First-principles data

formula; case; functional; remark; result
amorphous indium gallium zinc oxide with an atomic ratio of In:Ga:Zn = 4:2:3; "Zn atom (bonded to 4 O; 2.63 Å from the defect) at interstitial H (charge -1; as a hydroxyl; nearest metals Zn at 2.4 Å, Zn at 2.4 Å, Ga at 2.5 Å, Zn at 2.6 Å and Ga at 2.8 Å)"; DFT-r2SCAN; "such values missed their lab check; a learned potential made the glass; it may ionize in a larger cell; metals trap two of the electrons, and in HSE06 such forms are almost never as stable as charge +1"; "QCC C_Q for Zn-67 -25.6 MHz; asymmetry parameter η of the electric field gradient tensor 0.39"
SnO2 (P42/mnm) with Bi on 4.17% of the Sn sites (1.1×10²¹ cm⁻³); periodic array of neutral dopants, at the undoped r2SCAN lattice, no spin-orbit coupling; TASK on r²SCAN geometries; "not checked against measurements; its carriers are neither clearly free nor bound"; "total magnetic moment per dopant 0.99 μ_B; local magnetic moment of Bi 0.30 μ_B; magnetic moment μNN on the neighbors of Bi 0.62 μ_B"
amorphous indium gallium zinc oxide with an atomic ratio of In:Ga:Zn = 1:1:2; "O atom (bonded to 1 In and 2 Ga; 3.52 Å from the defect) at an O vacancy holding one H (charge +1; as H on metal; the missing O was bonded to 1 In, 1 Ga and 2 Zn; nearest metals Zn at 1.9 Å, Zn at 1.9 Å, In at 2.3 Å, Ga at 2.9 Å and Ga at 3.6 Å)"; LAK on r²SCAN geometries; "such values missed their lab check; a learned potential made the glass"; C_Q(¹⁷O) 3.64 MHz
amorphous In2O3; O atom (bonded to 4 In at 2.10 to 2.23 Å) (the lower in coupling of 2 such), defect-free, quenched sample 2; HSE06 on r²SCAN geometries; "such values missed their lab check; a learned potential made the glass"; C_Q(¹⁷O) -3.08 MHz
an O vacancy in amorphous InGaZnO4 (cooled at 3 K/ps); 168-atom sample no. 8; HSE06 + transition-state theory with r²SCAN prefactors; "a learned potential made the glass; not checked against measurements; corrected for the glass's own relaxation"; "trap-limited defect diffusivity at 100 °C as log10(D in cm²/s), EF at the CBM, trapping in charge state 0 -23.7; trap-limited defect diffusivity at 200 °C as log10(D in cm²/s), EF at the CBM, trapping in charge state 0 -19.0; trap-limited defect diffusivity at 300 °C as log10(D in cm²/s), EF at the CBM, trapping in charge state 0 -16.0; trap-limited defect diffusivity at 400 °C as log10(D in cm²/s), EF at the CBM, trapping in charge state 0 -13.9"
reaction 1/2 [RhCl(CO)2]2(g) + 1/4 N2H4(g) → Rh(s) + 2 CO(g) + 1/4 N2(g) + HCl(g); -; CCSD(T) with measured sublimation enthalpies; -; ΔH_rxn(298 K) 0.62 eV
an N vacancy near the interface of Si4O5N2 on Si(001); 0.6 Å into the Si from interface 1, at a site bonded to 3 Si; DFT-HSE06; "one site in one model; the carrier is trapped on other atoms nearby; this method missed its lab check"; effective correlation energy U for defect charge q = 0 0.37 eV
bare Mo(110) slab; "surface Mo atom (bonded to 10 Mo, and to O and Ru of the adsorbate; level with the adsorbate-free surface's top heavy atom; one of 3 alike) beside reacted RuO4 (split into ORu (on Mo) and 3 × O (on Mo)), adsorbed at an areal density of 0.89/nm²"; r²SCAN ΔSCF on r²SCAN+rVV10 geometries; "its lab check passed, but had no case like this; other products may be lower"; "binding energy of the Mo 3d5/2 photoemission line (zero at the Fermi level, calibrated using one measured line) 227.91 eV; EB(Mo 3d5/2) − EB(substrate Mo 3d5/2) 0.02 eV; initial-state Mo 3d5/2 chemical shift referenced to the substrate signal 0.01 eV; final-state contribution to the Mo 3d5/2 core-level shift relative to the substrate peak 0.01 eV"